Computed values

We ran HSE06 on r2SCAN geometries on an O atom (bonded to 2 In and 2 Ga; to 2 In and 1 Ga without the defect; 2.79 Å from the defect) at interstitial H (charge -1; as H on metal; nearest metals Ga at 1.6 Å, In at 2.2 Å, Zn at 3.5 Å, Zn at 3.8 Å and In at 4.0 Å) in low-density amorphous InGaZnO4 (4.75 g/cm³) (remark: such values missed their lab check; a learned potential made the glass; usually not the lowest form at this charge; the sign means little, as η is near 1) and found that its ¹⁷O C_Q is 2.84 MHz.